Relaxed structures from a DFT study of these cases:
- a regular Si-Si bond with added Cl near the interface of SiO2 on Si(001) (model 3)
- a regular Si-Si bond near the interface of SiO2 on Si(001) (model 3)

They can include metastable forms and reference structures, such as a clean host or a free molecule. Learned potentials proposed many of the starting structures, and made any amorphous part.

A periodic cell (ClH6O69Si133, charge -1), relaxed in HSE06:
209
Lattice="10.8886 0 0 0 10.8886 0 0.5359 0.1607 30.0152" pbc="T T T"
O 2.831 8.184 0.175
O 8.321 2.706 0.273
Si 4.413 4.107 0.631
Si 1.68 7.092 0.623
Si 3.95 9.306 0.641
Si 1.289 1.275 0.713
Si 7.256 1.555 0.782
Si 7.468 7.375 0.795
Si 9.159 9.093 0.756
Si 9.432 3.772 0.865
Si 2.843 5.41 1.86
Si 2.83 0.023 1.971
Si 8.325 5.514 1.995
Si 0.103 8.196 1.977
Si 5.59 8.206 1.959
Si 5.674 2.759 2.055
Si 8.312 10.839 2.1
Si 0.058 2.61 2.182
Si 4.227 1.379 3.328
Si 1.501 4.085 3.322
Si 4.233 6.761 3.273
Si 6.977 4.155 3.403
Si 9.723 6.787 3.386
Si 1.462 9.56 3.35
Si 6.852 9.566 3.414
Si 9.64 1.261 3.521
Si 2.858 8.15 4.636
Si 2.862 2.735 4.691
Si 0.174 5.429 4.736
Si 5.562 5.464 4.726
Si 8.287 8.167 4.69
Si 5.537 0.041 4.762
Si 8.296 2.733 4.753
Si 0.151 10.842 4.814
Si 1.506 1.375 6.083
Si 6.919 1.393 6.105
Si 4.211 4.093 6.074
Si 9.684 4.074 6.089
Si 1.526 6.814 6.064
Si 6.934 6.822 6.075
Si 4.178 9.517 6.055
Si 9.634 9.495 6.107
Si 5.566 2.749 7.446
Si 8.301 5.441 7.413
Si 2.866 5.457 7.441
Si 0.133 8.146 7.426
Si 5.561 8.184 7.423
Si 2.841 10.883 7.426
Si 8.288 10.899 7.442
Si 0.14 2.715 7.452
Si 4.199 1.372 8.764
Si 9.652 1.363 8.815
Si 1.504 4.082 8.79
Si 6.945 4.1 8.797
Si 4.222 6.823 8.809
Si 9.665 6.786 8.773
Si 1.473 9.528 8.785
Si 6.909 9.549 8.79
Si 2.87 2.725 10.143
Si 11.021 5.429 10.129
Si 8.282 8.151 10.095
Si 5.543 10.93 10.13
Si 8.288 2.736 10.171
Si 5.597 5.46 10.158
Si 2.838 8.188 10.154
Si 11.017 10.881 10.16
Si 1.517 1.36 11.498
Si 6.87 1.402 11.512
Si 4.238 4.088 11.504
Si 9.673 4.1 11.518
Si 1.49 6.777 11.486
Si 6.96 6.821 11.517
Si 9.617 9.496 11.46
Si 4.187 9.589 11.498
Si 11.059 2.728 12.828
Si 2.895 5.452 12.847
Si 10.946 8.09 12.797
Si 5.569 8.225 12.795
Si 8.204 10.843 12.765
Si 5.558 2.777 12.948
Si 8.322 5.458 12.899
Si 2.851 10.926 12.922
Si 9.589 1.328 14.005
Si 1.421 9.437 14.087
Si 1.553 4.078 14.204
Si 4.266 6.871 14.162
Si 6.883 9.536 14.222
Si 4.205 1.416 14.347
Si 6.953 4.164 14.305
Si 9.653 6.807 14.31
Si 10.86 10.766 15.317
Si 8.37 2.674 15.474
Si 2.802 8.161 15.464
Si 11.099 5.415 15.579
Si 5.771 5.777 15.605
Si 8.223 8.186 15.611
Si 5.583 10.914 15.644
Si 3.048 2.988 15.715
O 1.028 0.89 16.054
Si 10.087 3.658 16.73
Si 4.242 4.625 16.832
Si 3.998 9.613 16.81
Si 9.399 9.752 16.828
Si 7.277 1.164 16.906
Si 1.806 6.572 16.893
Si 0.805 2.025 17.185
O 2.322 2.611 17.184
Si 6.922 7.107 17.242
O 3.031 5.602 17.372
O 8.361 10.91 17.389
H 3.06 10.552 17.481
O 5.004 3.98 18.113
H 9.647 4.019 18.087
O 10.15 8.988 18.054
O 6.805 2.054 18.185
O 1.148 7.202 18.235
Si 5.397 8.594 18.334
O 11.203 1.266 18.523
O 7.523 4.561 18.81
Si 6.346 3.464 18.858
O 9.655 6.407 18.891
Si 10.647 7.697 18.91
O 5.671 10.051 19.091
Si 8.052 6.12 19.226
O 4.758 7.586 19.472
Cl 7.763 8.33 19.858
Si 10.974 1.315 20.115
O 5.893 3.14 20.373
O 11.008 8.241 20.398
O 9.398 1.296 20.517
O 0.76 2.683 20.611
Si 5.65 10.47 20.655
O 0.748 10.853 20.729
O 4.647 0.83 20.862
O 8.025 5.812 20.873
O 3.327 3.052 21.042
Si 4.724 7.686 21.087
O 7.088 10.987 21.165
Si 4.77 2.389 21.252
O 1.676 5.046 21.399
Si 10.96 9.527 21.374
Si 1.839 3.424 21.542
O 3.208 7.302 21.523
O 5.079 9.212 21.517
Si 8.601 0.373 21.591
O 5.717 6.647 21.822
O 9.434 9.891 21.764
Si 7.155 6.003 22.2
Si 2.44 6.136 22.315
O 0.842 9.194 22.75
O 5.246 2.528 22.797
O 6.986 4.539 22.88
O 8.589 1.116 23.023
O 1.516 2.894 23.033
O 3.547 5.284 23.137
O 1.446 6.757 23.422
O 7.807 6.946 23.364
Si 6.163 3.464 23.736
H 1.908 3.328 23.794
Si 0.736 8.11 23.93
O 10.108 7.758 24.291
Si 8.055 1.215 24.526
O 7.11 2.517 24.641
Si 3.887 5.12 24.689
Si 8.663 7.213 24.698
O 5.232 4.262 24.791
O 7.232 10.754 24.929
O 2.641 4.276 25.309
O 1.435 8.694 25.252
O 4.055 6.56 25.383
O 9.334 1.433 25.5
O 8.805 5.813 25.525
O 8.008 8.34 25.68
O 5.485 8.789 25.754
Si 6.93 9.52 25.933
H 2.887 10.647 25.936
O 0.768 2.657 26.19
Si 2.187 9.464 26.447
Si 4.565 7.648 26.458
Si 10.155 2.214 26.639
Si 2.032 3.561 26.618
O 9.374 3.597 26.996
Si 9.009 5.183 26.994
O 3.276 8.414 27.074
O 3.174 2.635 27.281
O 6.95 10.167 27.432
O 5.371 4.127 27.458
O 5.405 6.814 27.578
O 1.11 9.952 27.561
O 1.645 4.726 27.656
O 10.22 6.008 27.715
O 5.379 1.424 27.774
O 7.642 5.386 27.828
O 10.332 1.155 27.863
Si 4.598 2.815 28.014
Si 6.064 5.437 28.123
Si 6.173 0.209 28.502
Si 0.597 5.507 28.593
Si 11.024 10.751 28.57
O 9.933 9.719 29.192
O 1.405 6.705 29.313
O 5.13 10.168 29.322
H 7.723 7.291 29.379
O 7.23 0.911 29.495
O 4.396 3.129 29.593
H 2.369 2.364 29.736
O 10.909 4.458 29.663
O 5.811 5.337 29.729
O 0.944 0.345 29.88
